DFT results

According to DFT (LDA), the (11-20) surface of AgCrTe2 (space group R3m) (4.1 Å film) has a work function of 5.04 eV.
According to vdW-DF-C09, FeB-type titanium monosilicide(100) (t_film = 13.1 Å) has a work function of 2.84 eV.
At the DFT (LDA) level, LaSbTe(100) (space group P4/nmm, #129) (t_film = 6.6 Å) shows a work function of 4.48 eV.
At the DFT-PBEsol level, L21 AlFeCo2(110) (t_film = 6.0 Å) shows a work function of 4.89 eV.